DFT results

hydroxylated α-Al2O3(0001), with 15.3 bridging OH per nm², band of the symmetric C-H stretch of CH3 bonded to C (one mode per cell) at the reacting site after the step O-SiMe3* + ZnEt2 → O-ZnEt* + SiMe3Et (earlier: SiMe3(NMe2) binds at O-H and loses NMe2 as HNMe2), 1.4 nm² cell
functional: rev-vdW-DF2
remark: the product may have lower forms
mean bond length ⟨r⟩ of the stretching bonds: 1.105 Å

Ta4N3 (I4/mmm), Nb migration by the interstitial mechanism, vacancy-ordered rock-salt structure
functional: DFT-r2SCAN
QTAIM (Bader) net atomic charge of Nb at the saddle point: 0.55 e
μ(Nb) at the transition state: 0 μB
saddle-point relaxation volume: 26.7 Å^3
d_min(Nb-N) at the TS: 2.15 Å
d_min(Nb-Ta) at the TS: 2.30 Å

a shorted capacitor of polar (Pca21) Hf0.5Zr0.5O2 (001) between W(110) electrodes, 8 cation planes thick, ordered alloy, bcc W strained to fit the film, abrupt single-domain model, polarization counted from cubic fluorite, with V in place of all the outermost cations and 1/2 O added for each outermost cation at its top interface, polarized away from the top interface
functional: PBEsol on r2SCAN+rVV10 geometries
remark: not checked against measurements; sensitive to spin
out-of-plane electric field Ez inside the film (negative if antiparallel to P): -0.1 MV/cm

molybdenum hemicarbide (Pbcn, no. 60), vacancy-mediated migration of vanadium, on Mo's site, paired with a vacancy of Mo, axes a < c < b, rich limits set by the pure elements or spontaneous vacancies, ignoring other compounds
functional: RPBE on r2SCAN geometries
remark: the same calculation in r2SCAN missed its lab check; a structure wasn't relaxed in its final electronic state; diffusion in real samples may be far faster
activation energy of diffusion with equilibrium vacancies, Mo-rich: 4.99 eV
activation energy of diffusion with equilibrium vacancies, C-rich: 4.72 eV

clean Rh(111), O atom (in CO; bonded to C) of the adsorbed product of the step Ni(CO)4 → Ni(CO)3* + CO*, coverage 1.01 per nm²
functional: PBEsol ΔSCF on r2SCAN+rVV10 geometries
remark: not checked against measurements; the product may have lower forms
ΔBE(O 1s) vs. O bonded to C in Ni(CO)4(g) (adsorbate-free surface work function Φ added): -4.60 eV

amorphous gallium-zinc oxide (2:1 Ga:Zn), O atom (bonded to 3 Ga; 3.00 Å from the defect) at an O vacancy (charge 0; the missing O was bonded to 2 Ga and 1 Zn; nearest metals Ga at 1.2 Å, Ga at 1.5 Å, Zn at 2.7 Å, Ga at 3.5 Å and Zn at 3.6 Å)
functional: DFT-r2SCAN
remark: not checked against measurements; a learned potential made the glass; includes a lasting rearrangement of the glass; with the core hole its sign may differ
O 1s BE shift (initial state only) vs. mean O BE of the defect-free film: 0.21 eV
initial-state contribution to the O 1s binding energy shift, referenced to the same atom with no defect present: 0.13 eV

amorphous indium-zinc oxide (1:1 In:Zn), 36 In atoms, defect-free, quenched sample 7
functional: r2SCAN with semicore states
remark: such values missed their lab check, which had only other elements; a learned potential made the glass
site-averaged absolute value of C_Q for ¹¹⁵In (all In sites): 219 MHz
average absolute ¹¹⁵In NQCC (C_Q) across the 21 sites bonded to 5 O atoms: 225 MHz
average absolute ¹¹⁵In NQCC (C_Q) across the 13 sites bonded to 6 O atoms: 208 MHz

clean 4H-SiC(11-20) surface, surface C atom (bonded to 3 Si, and to B of the adsorbate; 0.1 Å above the adsorbate-free surface's top heavy atom) beside reacted BCl3 (split into BCl2 (on C and Si) and Cl (on Si)), coverage 0.93 per nm²
functional: r2SCAN on r2SCAN+rVV10 geometries
remark: other products may be lower
ground-state QTAIM charge of C: -2.65 e
atoms-in-molecules (AIM) charge on C with the core vacancy present and its charge counted: -2.35 e

YCoGe2 (Cmcm)
functional: RPBE + Boltzmann transport
remark: the same calculation in r2SCAN missed its lab check
λa at 295 K, electron mean free path from (ρλ)_a/ρph,a: 5.47 nm
electron mean free path λ along b at 295 K, from the ρλ product and the phonon-limited resistivity: 5.02 nm
electron mean free path λ along c at 295 K, from the ρλ product and the phonon-limited resistivity: 5.56 nm
a-axis electron mean free path at 295 K (current-weighted average): 5.84 nm
b-axis electron mean free path at 295 K (current-weighted average): 5.42 nm
λe along c (current-weighted, T = 295 K): 5.76 nm

aqueous Si-N acid hydrolysis of Si(NH2)2(OH)-NHSiH3 (SiN cluster model) with H3O⁺, 6 further explicit waters, etchant at 1 mol/L, associative path
functional: ωB97M-V/SMD//B3LYP-D4
remark: this method missed its lab check
free energy of the pre-reaction complex with respect to the isolated reactants at 25 °C: -19.4 kJ/mol
ΔG‡(TS1) vs. separated reactants (Si–O formation, 25 °C): 0.5 kJ/mol
ΔG of the first intermediate (adduct) vs. separated reactants at 25 °C: -21.9 kJ/mol
ΔG(separated reactants → TS2) at 25 °C with 2 H transfers in TS2: -10.1 kJ/mol
Gibbs energy ΔG of the 2nd intermediate (addition complex) relative to the infinitely separated reactants at 25 °C: -14.5 kJ/mol
relative Gibbs energy of intermediate 3 (adduct, 25 °C, separated reactants = 0): -73.0 kJ/mol

polar Pca2₁ phase of Hf0.5Zr0.5O2 with 18.8 cat.% Ho and compensating vacancies on 4.69% of O sites, stress-free, one quasi-random Hf13Zr13Ho6O61 cell, single domain, axis 1 the long one and 3 along the polarization as counted from fluorite
functional: DFT (LDA)
remark: not checked against measurements; the polar phase is strongly distorted; a more distorted form of the stress-free polar phase is lower; functionals disagree widely
piezoelectric charge coefficient (d33): -1.5 pm/V
effective thin-film piezoelectric constant d33,f, clamped in plane, along c: 1.53 pm/V

added La atom in a-CaMgSi2O6, charge +3, Fermi level at mid-gap, mean over cells' lowest sites
functional: DFT-r2SCAN
remark: not checked against measurements; a learned potential made the glass
solution energy with bulk lanthanum as the reference state: -4.23 eV
solution energy relative to a free La atom: -8.16 eV

V_N–H complex near the Si3N4/polar GaN interface, 1.4 Å into the GaN from interface 1, the Ga face, (0001), of GaN against Si3N4
functional: DFT-HSE06
remark: one site in one model; the defect moves or rebonds away from this site; the passivant doesn't stay bonded at the defect; its depth differs with its charge; not checked against measurements
binding energy of H relative to a free H atom (positive if bound), charge state -1 before and after binding: 2.12 eV
energy released on binding a free H atom with the Fermi level at the bottom of the GaN conduction band: 2.25 eV

equilibrium [Ge(H3SiO4)(OH)4]⁻ + H4SiO4 ⇌ [Ge(H3SiO4)2(OH)3(H2O)]⁻ in aqueous solution, ligand, in any protonation state: silicate
functional: r2SCAN-D4/SMD//B3LYP-D4 with 12 explicit outer waters
remark: not checked against measurements, and ωB97M-V/SMD's mean absolute error on binding constants is 2.5 log units
log10 equilibrium constant (25 °C): 0.9

clean β-Mo2N-structure W2N(001), tetragonal phase, ordered monolayer of the thiol C8H18S (R-SH → RS* + ½ H2, R = octyl)
functional: r2SCAN+rVV10 on rev-vdW-DF2 geometries
remark: this kind of calculation missed its lab check
surface coverage giving the lowest energy per molecule, out of 3.64 and 5.46: 5.46 molecules/nm²

an extra Cl atom in amorphous Ti35Al15N50, in one cell, at the most stable site, with nearby atoms Al 2.30, Ti 2.59, Ti 2.60, Al 2.77 Å away
functional: DFT-r2SCAN
remark: a most stable site has a host atom moved to another place, and a lower one may have been missed; a learned potential made the glass
frequency of the lowest of three localized Cl vibrations with the host held fixed: 179 cm⁻¹
frequency of the second-lowest of the three chlorine vibrational modes with the host held fixed: 237 cm⁻¹
Cl vibrational frequency (frozen host, highest of three modes): 296 cm⁻¹

Zr_Ru substitutional defect in amorphous Ru72B28, mean over sites
functional: DFT-r2SCAN
remark: not checked against measurements; a learned potential made the glass; some hops don't start from their lowest state; only 1 site gave a value; sites were chosen for an easy hop of the host's atom
binding energy to a neighboring Ru vacancy (positive = attractive): 0.11 eV
activation barrier for a jump into an adjacent vacant Ru site: 0.08 eV

diamond (carbon), germanium–oxygen defect pair (Ge_C–O_C), charge -1, C1 symmetry, local vibrational mode: the only one, mainly a stretch of C-O
functional: RPBE at r2SCAN's lattice
harm. freq.: 1418 cm⁻¹

amorphous gallium-zinc oxide (1:1 Ga:Zn), Ga atom (with a share of the trapped electrons; neighbours O at 1.86, 1.87 and 1.92 Å; nearest metal Ga at 2.63 Å; 1.62 Å from the defect) at an O vacancy (charge 0; the missing O was bonded to 2 Ga and 1 Zn; nearest metals Ga at 1.5 Å, Ga at 1.6 Å, Zn at 2.3 Å, Zn at 3.3 Å and Ga at 3.6 Å)
functional: LAK on r2SCAN geometries
remark: such values missed their lab check; a learned potential made the glass
⁷¹Ga C_Q: 17.6 MHz
asymmetry parameter of the nuclear quadrupole interaction: 0.62

cubic yttrium sesquioxide, calcium–nitrogen defect pair (Ca_Y–N_O), charge -1, spin 1/2, on the Y site with 6 O at a mean 2.28 Å, about C1 symmetry, nucleus: N with 3 Y at 2.27 to 2.34 Å and 1 Ca at 2.51 Å, part of the defect and with the most spin
functional: r2SCAN on HSE06 geometries
quadrupolar coupling constant CQ for nitrogen-14: 6.42 MHz
Voronoi atomic spin population ρ: 0.864 electrons

ruthenium silicide (Ru2Si) (Pnma, no. 62), freestanding [100]-oriented nanowire, 0.61 nm in diameter,, 12 atoms per repeat, as Ru8Si4
functional: DFT-r2SCAN
remark: magnetic here, unlike the bulk, perhaps spuriously; functionals differ widely on its moments
largest local magnetic moment on any atom: 1.26 μB
min. on-site moment μ_min (negative if antiparallel to μ_max): -1.26 μB
sum of local magnetic moments per 12-atom cell: 0.00 μB

third transition state for Sc–O bond cleavage in ScCl2(H2O)-OSc(OH)2(H2O) (Sc2O3 cluster model) by H3PO4 in water, 3 further explicit waters, etchant at 1 mol/L, a path on which the metal first binds the new group; at this point: Sc-O breaks
functional: ωB97M-V/SMD//B3LYP-D4
Wiberg bond index (WBI) for the Sc-O bond to the departing group: 0.05
intrinsic atomic orbital (IAO) charge on the Sc center: 1.16 e
q_IAO(leaving O): -0.69 e

(2×2)-O/Ru(0001) (0.25 ML, hcp hollow), surface O atom (bonded to 2 Ru, and to Si of the adsorbate; 0.5 Å above the adsorbate-free surface's top heavy atom) beside intact adsorbed SiF2, coverage 0.99 per nm²
functional: r2SCAN on r2SCAN+rVV10 geometries
remark: a bond of the surface opens
ground-state QTAIM charge of O: -1.28 e
atoms-in-molecules (AIM) charge on O with the core vacancy present and its charge counted: -0.86 e

low quartz (silicon(IV) oxide), sulfur–copper defect pair (S_O–Cu_i), charge 0, spin 1/2, about C1 symmetry
functional: DD-PBE0 on HSE06 geometries
remark: this charge is never the stable one
total spin population on the Cu atoms: 0.30 electrons
total spin population on the O atoms: 0.23 electrons
total spin population on the S atoms: 0.23 electrons
total spin population on the Si atoms: 0.24 electrons